{"formula": "θ-TaN(0001), with a full layer of NH in the places of the next N versus amorphous SiO2 with 4.1 OH per nm²", "case": "initial uptake of HfCl4 with no inhibitor, gas-phase precursor at a pressure of 10 Pa", "xc": "transition-state theory on r2SCAN+rVV10 (no better than guessing on published processes)", "remark": "this method missed its lab check on sticking probabilities; first steps on ideal surfaces, not a film's selectivity; one patch of a glass that a learned potential made; the slab has a lower form; this approach missed its lab check on selectivity", "log10 of the uptake rate on NH-covered TaN over that on SiO2 (150 °C)": 0.0, "log10 of the uptake rate on NH-covered TaN over that on SiO2 (250 °C)": 0.0, "log10 of the uptake rate on NH-covered TaN over that on SiO2 (350 °C)": 0.0}